Q: What does HSE06 + one-dimensional multiphonon theory give for the (Zr_Si–As_Si) defect complex in alpha-quartz SiO2 (spin-polarized, total moment 0 μB at charge state +1 and 1 μB at charge state 0) (remark: one charge is never the lowest (negative U); one vibration describes it poorly; such values missed their lab check badly, and real capture can be far faster)?
A: The direct multiphonon capture cross-section at 300 K (hole capture at charge 0) is 7e-19 cm², the direct multiphonon capture cross-section at 150 K (hole capture at charge 0) is 3.2e-19 cm², the direct multiphonon capture cross-section at 450 K (hole capture at charge 0) is 1.6e-18 cm², the direct multiphonon capture coefficient at 300 K (hole capture at charge 0) is 4e-12 cm³/s and the activation energy of the capture cross-section near 300 K (hole capture at charge 0) is 0.04 eV.